- Ag₂InBS₄(101) surface [#82], outermost layer S, subsurface B, S and In, from the bulk band edges: r2SCAN IP 5.99 eV
- InAlAs2 [R3m], Ce on In's site, in the growth that favours it most: r2SCAN+rVV10 with HSE06 band edges charge-state +1 formation energy (EF at the VB maximum) 2.40 eV, charge-state 0 formation energy (EF at the VB maximum) 2.47 eV, charge-state -1 formation energy (EF at the VB maximum) 4.30 eV, charge-state -2 formation energy (EF at the VB maximum) 6.20 eV
- SnMo₆Se₈ Chevrel phase(101̄1) surface, outermost layer half a layer of Sn, subsurface Se: r2SCAN vertical relaxation of surface tin (negative towards the centre of the slab) -0.50 Å
- HoFe₂Ge₂(001) surface [#139], outermost layer half a layer of Ho, subsurface Ge: r2SCAN half the trace of the surface stress tensor (tensile positive) 1.7 N/m
- BiI₃ [#162], Zr at the Bi position (Zr(Bi)): HSE06 trap level Et − Ev (+1/0) 2.05 eV, trap depth Ec − Et (+1/0) 0.83 eV, trap level Et − Ev (0/−1) 2.57 eV, trap depth Ec − Et (0/−1) 0.31 eV, trap level Et − Ev (−1/−3) 2.68 eV, trap depth Ec − Et (−1/−3) 0.20 eV
- Ca₂BiVO₆(010) surface [#36], outermost layer half a layer of O, subsurface VO, from the bulk band edges: HSE06 electron affinity χ 3.19 eV
- Mn₅GeB₂(001) surface [#140], outermost layer 2 Mn, subsurface MnB₂: r2SCAN E_vac − EF 3.49 eV
- YScN₂(110) surface [#123], outermost layer YScN₂, subsurface YScN₂: r2SCAN vertical relaxation of surface yttrium (negative towards the centre of the slab) 0.05 Å, vertical relaxation of surface scandium (negative towards the centre of the slab) -0.20 Å
- Hg₂Ge₂AsP₃ [#5], missing Hg atom (v(Hg)): r2SCAN with HSE06 band edges (remark: further charges may be stable) trap level Et − Ev (0/−1) 0.01 eV, trap depth Ec − Et (0/−1) 0.48 eV, trap level Et − Ev (−1/−2) 0.03 eV, trap depth Ec − Et (−1/−2) 0.46 eV
- CsLiCN₂ [#13], Mg at the Li position (Mg(Li)), in the growth that favours it most: r2SCAN with HSE06 band edges charge-state +1 formation energy (EF at the VB maximum) -1.96 eV
- fcc Pt(100) surface, outermost layer Pt, subsurface Pt: r2SCAN specific surface energy 2.09 J/m^2 [measured: Pt (Fm-3m): mean surface energy = 2.28 J/m² (at the melting point)]
- BiPaSe₄ [#10]: r2SCAN+rVV10 monolayer EA 4.91 eV, single-layer thickness (outermost atoms, center to center) 3.14 Å, lattice strain on going from bulk to free-standing monolayer 0.0 %, interlayer d-spacing of the bulk 6.15 Å, d_min (interlayer, atom to atom) 3.74 Å
- La₂Zr₂O₇ [#12], N at the O position (N(O)), site 4i at 0.44 0 0.72, in the growth that favours it most: r2SCAN with HSE06 band edges formation energy (EF = Eg/2) 1.55 eV
- cuprite Cu₂O, Zn at the Cu position (Zn(Cu)): DD-RSH-CAM trap level Et − Ev (+1/0) 1.43 eV, trap depth Ec − Et (+1/0) 0.93 eV
- BaCu₂O₂ [#141], H interstitial (Hᵢ): DD-RSH-CAM trap level Et − Ev (+1/0) 2.03 eV, trap depth Ec − Et (+1/0) 1.49 eV, trap level Et − Ev (0/−1) 2.73 eV, trap depth Ec − Et (0/−1) 0.78 eV
- alpha-quartz SiO₂, Ge at the Si position neighboring S at the O position (Ge(Si)–S(O)): HSE06 (remark: Ge_Si–S_O(+3) may not be converged; the host may rearrange around Ge_Si–S_O(+3); S_O(+2) may not be converged; the host may rearrange around S_O(+2)) binding energy Eb ((Ge(Si)-S(O))••• formed from Ge(Si)× + S(O)•• + h⁺, > 0 is attractive) 1.34 eV
- TlSe-type TlS(110) surface, outermost layer half a layer of Tl, subsurface S, from the bulk band edges: r2SCAN+rVV10 electron affinity χ 3.91 eV
- Sc₆IrTe₂(101̄0) surface [#189], outermost layer Sc, subsurface Te: r2SCAN half the trace of the surface stress tensor (tensile positive) -0.2 N/m
- double perovskite LiSm₂OsO₆(010) surface, outermost layer O, subsurface O, from the bulk band edges: r2SCAN (remark: 4f levels left out) IP 5.40 eV
- Na(H₃PO₄)(HSO₄) [#4], (101̄) slab, outermost layer NaHO, subsurface O, from the bulk band edges: r2SCAN+rVV10 electron affinity χ 1.27 eV
- Bi₂Cu₂O₂TeSe(100) surface [#99], outermost layer BiCuOSe, subsurface BiCuOTe, from the bulk band edges: r2SCAN electron affinity χ 3.86 eV
- pyrochlore Bi2Sn2O7 [Fd-3m], (100) surface, ending in half a plane of Bi2Sn2 over O, from the bulk band edges: HSE06 IP 5.96 eV
- Cu2S [P43212], Cl on S's site, in the growth that favours it most: r2SCAN with HSE06 band edges formation energy (EF = Eg/2) 1.14 eV
- GdBi₂O₄Cl(114) surface [#123], outermost layer BiO₂, subsurface GdCl, from the bulk band edges: HSE06 electron affinity χ 3.79 eV